DFT results

PBEsol+SOC predicts that K2RuBr6 [Fm-3m] has a density of states within about 0.2 eV of the Fermi level of 0.566 states/eV per atom, a largest spin moment on one atom of 1.345 μB and a largest orbital moment on one atom, in size of 0.235 μB.